Computed values

wolframite InTaO4 (space group P2/c), Re substituting for Ta, 1 in 4 by DFT (r2SCAN) (remark: doubtful) -> substitution energy 5.87 eV
Cr<sub>2</sub>WMoN<sub>4</sub> (space group P3m1), F<sub>N</sub> center (site 3 of 8), 4.17% F doping by DFT-PBEsol -> density of states within about 0.4 eV of the Fermi level 0.591 states/eV per atom
K<sub>2</sub>NaLiTe<sub>2</sub> (space group P-4m2) by PET-OMat-S (machine-learned potential) -> volume 33.4 Å³/atom
NiCuC<sub>4</sub>N<sub>4</sub>, V<sub>C</sub><sup>0</sup> center in a sheet, 20-atom cell, μ<sub>i</sub> = μ<sub>i</sub>(pure element) by DFT (r2SCAN) (remark: doubtful: it includes the strain energy of another functional's geometry) -> formation energy 3.48 eV
BaSrAgCuO4 (space group Pmmm) by WC -> density of states within about 0.4 eV of the Fermi level 0.225 states/eV per atom
Mg<sub>2</sub>HgZn<sub>2</sub>Te<sub>5</sub> (space group Imm2) by DFT (r2SCAN) -> hole mass (harmonic mean over directions) 0.395 m_e
InGaPSb (space group I2<sub>1</sub>2<sub>1</sub>2<sub>1</sub>), In<sub>P</sub><sup>0</sup> center, 32-atom cell, μ<sub>i</sub> = μ<sub>i</sub>(pure element) by OFR2 (remark: doubtful: it includes the strain energy of another functional's geometry) -> formation energy 1.71 eV
MgIr<sub>2</sub>Zn<sub>6</sub> (space group R-3m) by hybrid DFT (HSE06) -> theoretical band gap 0.00 eV
PdCo3SiGe3 (space group Cm) by DFT (r2SCAN) -> density of states within about 0.4 eV of the Fermi level 0.531 states/eV per atom
CrB-type ScGa(100) surface, 15.8 Å thin film by OFR2 (remark: doubtful: it includes the strain energy of another functional's geometry) -> surface energy 1.63 J/m2
In<sub>5</sub>N<sub>2</sub>PAs<sub>2</sub> (space group Imm2), V<sub>N</sub><sup>0</sup> center, 30-atom cell, μ<sub>i</sub> = μ<sub>i</sub>(pure element) by MACE-MPA-0 (machine-learned potential) -> formation energy 0.46 eV
Sr2CaIr (space group Pnma), (010) surface, 14.5 Å film by DFT-PBEsol (remark: doubtful: the k-mesh, or the interpolation on it, may be too coarse) -> work function 2.51 eV
Ir5Al6 (space group Immm) by hybrid DFT (HSE06) -> density of states within about 0.4 eV of the Fermi level 0.202 states/eV per atom
Hf2Zr2C3 (space group P-1) by MS-B86bl -> density of states within about 0.2 eV of the Fermi level 0.327 states/eV per atom
TaNbCAs (space group P-6m2), Si<sub>As</sub> center (next to 6 Nb), 1 in every 8 substituted by r2SCAN+rVV10 -> density of states within about 0.4 eV of the Fermi level 0.309 states/eV per atom
zinc silicon nitride (ZnSiN<sub>2</sub>) (space group I-42d), Cu<sub>Zn</sub> center, 1 in every 10 substituted by DD-r2SCANH -> theoretical gap between filled and empty levels 3.203 eV, net spin moment of the cell 1 μB, largest spin moment on one atom 0.683 μB